{"compound": "K2Ca2Cl5Br", "space_group": "Cmmm", "method": "RPBE", "average electron effective mass [m₀]": 0.47}
{"compound": "W4Se3Te5", "space_group": "P3m1", "system": "+1.6% biaxial strain in the (0001) plane", "method": "GGA-PBE", "average electron effective mass [m₀]": 0.52}
{"compound": "Zr2GeSiO8", "space_group": "P3", "system": "+1.5% uniaxial strain along [11-20], other dimensions held", "method": "GGA-PBEsol", "average electron effective mass [m₀]": 0.80}
{"compound": "MoAsF", "space_group": "R3m", "system": "+2.25% uniaxial strain along [1-100], other dimensions held", "method": "LDA", "remark": "doubtful", "average electron effective mass [m₀]": 0.99}
{"compound": "NaLiAl2O4", "space_group": "C2/m", "method": "GGA-PBE", "average electron effective mass [m₀]": 0.43}
{"compound": "BaSrZr2O6", "space_group": "P4/mmm", "system": "+1.2% biaxial strain in the (001) plane", "method": "LDA", "average electron effective mass [m₀]": 0.48}
{"compound": "HfTi3S8", "space_group": "P-4m2", "system": "on the lattice of HfZr3S8", "method": "GGA-PBE", "remark": "doubtful: the gap is so narrow that the bands may be inverted", "average electron effective mass [m₀]": 0.13}
{"compound": "SiO2", "space_group": "Cc", "system": "-3.6% uniaxial strain along [010]", "method": "rev-vdW-DF2", "average electron effective mass [m₀]": 0.52, "expt.": "SiO2 (amorphous): electron mass 0.5 m_e (film, tunnelling effective mass, thermally grown thin oxide, Fowler-Nordheim tunnelling)"}
{"compound": "MgZnO2", "space_group": "Pm", "system": "-1% biaxial strain in the (010) plane", "method": "GGA-PBE", "average electron effective mass [m₀]": 0.26}
{"compound": "GeSi2O6", "space_group": "C2", "system": "-1.2% uniaxial strain along [100]", "method": "GGA-PBE", "average electron effective mass [m₀]": 0.54}
{"compound": "TiGeO4", "space_group": "P-42_1m", "system": "on the lattice of HfGeO4", "method": "GGA-PBEsol", "average electron effective mass [m₀]": 1.54}
{"compound": "KLaHf2O6", "space_group": "Amm2", "system": "at 8 GPa", "method": "mBJ", "average electron effective mass [m₀]": 4.69}
{"compound": "Hf2GeSiO8", "space_group": "Cmm2", "system": "+1.8% shear strain between [001] and [100]", "method": "GGA-PBEsol", "average electron effective mass [m₀]": 0.59}
{"compound": "hexagonal La2O3", "method": "GGA-PBE", "remark": "doubtful", "average electron effective mass [m₀]": 1.40}
{"compound": "SnSi3O8", "space_group": "C2", "system": "+0.5% uniaxial strain along [001]", "method": "LDA", "average electron effective mass [m₀]": 0.68}
{"compound": "ScAlNb2O8", "space_group": "C222", "method": "r²SCAN", "remark": "doubtful", "average electron effective mass [m₀]": 0.53}
{"compound": "Mg6ZnS7", "space_group": "R-3m", "system": "-2.25% biaxial strain in the (0001) plane, other dimensions held", "method": "GGA-PBE", "average electron effective mass [m₀]": 0.42}
{"compound": "PbSi4C5", "space_group": "R3m", "method": "WC", "average electron effective mass [m₀]": 0.37}
{"compound": "Bi4SSe3I4", "space_group": "Pm", "method": "LDA", "average electron effective mass [m₀]": 0.29}
{"compound": "Zn2Ga3AlO8", "space_group": "R-3m", "system": "+0.75% biaxial strain in the (0001) plane", "method": "GGA-PBEsol", "average electron effective mass [m₀]": 0.26}
{"compound": "HfSiO4", "space_group": "R-3m", "method": "optB86b-vdW", "average electron effective mass [m₀]": 0.85}
{"compound": "Ti2Si3C5", "space_group": "P3m1", "system": "+1% uniaxial strain along [0001], other dimensions held", "method": "GGA-PBEsol", "remark": "doubtful", "average electron effective mass [m₀]": 0.94}
{"compound": "MgTi2P2O10", "space_group": "P2_1/c", "system": "+2.25% shear strain between [010] and [100]", "method": "GGA-PBEsol", "remark": "doubtful", "average electron effective mass [m₀]": 3.21}
{"compound": "Pb2ZrTiO6", "space_group": "P4/mmm", "system": "on the lattice of Ba2ZrTiO6", "method": "mBJ", "remark": "doubtful", "average electron effective mass [m₀]": 0.98}